Calculated properties

We ran r2SCAN+rVV10 on the (110) surface of Ca3AgHgN3 (space group I4mm) and found that its workfunction is 3.5 eV.

We ran r2SCAN on the (110) surface of Pt7Ga (space group Fm-3m) and found that its workfunction is 5.2 eV.

When Mg₂Al₂B₆O(101̄7) surface (space group R3̄m) is calculated with r2SCAN, the workfunction is 4.0 eV.

When Ta₂W₃Si₁₀(114) surface (space group I4/mmm) is calculated with r2SCAN+rVV10, the workfunction is 4.2 eV.

We ran r2SCAN on La₂NiIr₃(101̄1) surface (space group R3̄m) (without spin polarization) and found that its workfunction is 3.0 eV.

When Y₆N₅(101̄) surface (space group C2/m) is calculated with r2SCAN, the workfunction is 2.2 eV.

We ran r2SCAN on the (10-14) surface of YZnGe (space group P63/mmc) and found that its workfunction is 4.0 eV.

When Na₄Pt₂O(101) surface (space group I4/mmm) is calculated with r2SCAN, the workfunction is 2.5 eV.